Calculated properties

| crystal | space group | case | method | result |
|---|---|---|---|---|
| K$_2$AgSbCl$_6$ | P2$_1$/c, monoclinic | H$_{\mathrm{i}}$ center | r2SCAN+rVV10, against HSE06's band edges | depth of the donor charge transition level from the CBM 1.57 eV; acceptor CTL w.r.t. VBM 1.18 eV; min(E$_T$ − E$_V$, E$_C$ − E$_T$) for the deepest defect level 1.18 eV |
| ZrRhAs | F$\bar{4}$3m, cubic | H$_{\mathrm{i}}$ center | r2SCAN+rVV10, against HSE06's band edges | depth of the donor charge transition level from the CBM 0.89 eV; acceptor CTL w.r.t. VBM 0.85 eV; min(E$_T$ − E$_V$, E$_C$ − E$_T$) for the deepest defect level 0.85 eV |
| CdBeTe2 | I-42d | interstitial H | r2SCAN, against HSE06's band edges | depth of the donor charge transition level from the CBM 1.68 eV; H$_i$ acceptor level above the VBM 0.98 eV; min(E$_T$ − E$_V$, E$_C$ − E$_T$) for the deepest defect level 0.98 eV |
| RbGaTe$_2$ | I4/mcm, tetragonal | Sb$_{\mathrm{Te}}$ center | r2SCAN, against HSE06's band edges | depth of the donor charge transition level from the CBM 1.44 eV; E$_A$ − E$_V$ 1.03 eV; min(E$_T$ − E$_V$, E$_C$ − E$_T$) for the deepest defect level 0.59 eV |
| BeZr$_6$Cl$_{12}$ | R$\bar{3}$, rhombohedral | H$_{\mathrm{i}}$ center | r2SCAN+rVV10, against HSE06's band edges | depth of the donor charge transition level from the CBM 0.77 eV; H$_i$ acceptor level above the VBM 1.50 eV; min(E$_T$ − E$_V$, E$_C$ − E$_T$) for the deepest defect level 0.77 eV |
| SbAsSe$_3$ | P2$_1$/c, monoclinic | H$_{\mathrm{i}}$ center | r2SCAN+rVV10, against HSE06's band edges | depth of the donor charge transition level from the CBM 0.72 eV; H$_i$ acceptor level above the VBM 1.04 eV; min(E$_T$ − E$_V$, E$_C$ − E$_T$) for the deepest defect level 0.72 eV |
| Rb$_2$CuRhCl$_6$ | P$\bar{3}$m1, trigonal | H$_{\mathrm{i}}$ center | r2SCAN+rVV10, against HSE06's band edges | depth of the donor charge transition level from the CBM 1.07 eV; acceptor CTL w.r.t. VBM 0.74 eV; min(E$_T$ − E$_V$, E$_C$ − E$_T$) for the deepest defect level 0.74 eV |
| ThSnI$_6$ | P2$_1$/m, monoclinic | In$_{\mathrm{Sn}}$ center | r2SCAN+rVV10, against HSE06's band edges | depth of the donor charge transition level from the CBM 1.92 eV; acceptor CTL w.r.t. VBM 1.05 eV; min(E$_T$ − E$_V$, E$_C$ − E$_T$) for the deepest defect level 1.05 eV |
| CaCu2S2 | P42/m | interstitial H | r2SCAN, against HSE06's band edges | depth of the donor charge transition level from the CBM 0.88 eV; H$_i$ acceptor level above the VBM 0.93 eV; min(E$_T$ − E$_V$, E$_C$ − E$_T$) for the deepest defect level 0.88 eV |
| AlWN$_3$ | Cc, monoclinic | H$_{\mathrm{i}}$ center | r2SCAN, against HSE06's band edges | depth of the donor charge transition level from the CBM 0.97 eV; min(E$_T$ − E$_V$, E$_C$ − E$_T$) for the deepest defect level 0.97 eV |
| ZnIr2Se4 | Fd-3m | interstitial H | r2SCAN, against HSE06's band edges | depth of the donor charge transition level from the CBM 0.85 eV; H$_i$ acceptor level above the VBM 0.79 eV; min(E$_T$ − E$_V$, E$_C$ − E$_T$) for the deepest defect level 0.79 eV |
| Ba$_3$Se$_2$F$_2$ | R$\bar{3}$m, rhombohedral | K$_{\mathrm{Ba}}$ center | r2SCAN+rVV10, against HSE06's band edges | depth of the donor charge transition level from the CBM 3.42 eV; acceptor CTL w.r.t. VBM 0.67 eV; min(E$_T$ − E$_V$, E$_C$ − E$_T$) for the deepest defect level 0.67 eV |
| MgZnSe$_2$ | Pna2$_1$, orthorhombic | Na$_{\mathrm{Mg}}$ center | r2SCAN+rVV10, against HSE06's band edges | depth of the donor charge transition level from the CBM 3.12 eV; acceptor CTL w.r.t. VBM 0.73 eV; min(E$_T$ − E$_V$, E$_C$ − E$_T$) for the deepest defect level 0.73 eV |
| LiAgI$_2$ | I4$_1$/amd, tetragonal | H$_{\mathrm{i}}$ center | r2SCAN+rVV10, against HSE06's band edges | depth of the donor charge transition level from the CBM 1.20 eV; H$_i$ acceptor level above the VBM 1.21 eV; min(E$_T$ − E$_V$, E$_C$ − E$_T$) for the deepest defect level 1.20 eV |
| Cu2BeS2 | P41212 | P on S's site | r2SCAN, against HSE06's band edges | depth of the donor charge transition level from the CBM 1.40 eV; E$_A$ − E$_V$ 1.16 eV; min(E$_T$ − E$_V$, E$_C$ − E$_T$) for the deepest defect level 0.91 eV |
| Cs$_3$Tl$_2$Cl$_9$ (cesium enneachlorodithallate(III)) | P$\bar{3}$m1, trigonal | H$_{\mathrm{i}}$ center | a hydrogen-like model (on r2SCAN+rVV10's band mass) | depth of the donor charge transition level from the CBM 0.00 eV; min(E$_T$ − E$_V$, E$_C$ − E$_T$) for the deepest defect level 0.00 eV |